{"formula": "HfN₃Ti₂", "sg": "P4/nmm, tetragonal", "case": "S at the N position (S_{N}) (next to 6 Ti), 1 in 24", "xc": "DFT-LDA", "remark": "doubtful: it includes the strain energy of another functional's geometry", "energy of substitution [eV]": 2.74}
{"formula": "Al₂In₂N₅Sc", "sg": "Imm2, orthorhombic", "case": "Cd at the Al position (Cd_{Al}), 1 in 10", "xc": "GGA-PBEsol", "net spin magnetic moment per cell [Bohr magnetons]": 1, "maximum local spin moment [Bohr magnetons]": 0.276}